First-principles data

compound	space group	case	method	computed band gap E_g [eV]	observed
rhombohedral EuCu₂Al	R-3m	-	HSE12s	0.00	-
C12H10Cl2HgN2O4	P-1	-3% biaxial strain in the (001) plane	r²SCANh	3.47	-
tetragonal HgF	I4/mmm	under 0.5 GPa pressure	GW (G0W0@r²SCAN)	3.47	-
monoclinic InGa₆As₄Sb₃	Cm	-	BEEF-vdW	0.00	-
monoclinic Ca₂Pd₆Ga	C2/m	uniaxially strained by +1% along [100]	HSE06 hybrid DFT	0.00	-
cubic Ni₃Si	Pm-3m	+2% biaxial strain in (110), no Poisson relaxation	AM05	0.00	unstrained Ni3Si (Pm-3m): band gap 0 eV (metallic, no gap)
triclinic C₇H₈O₂Te	P-1	-	r²SCAN+D3(BJ)	2.22	-
tetragonal Ti₄CoHg₃	P4/mmm	with the lattice vectors of Ti₄CoZn₃	HSE06 hybrid DFT	0.00	-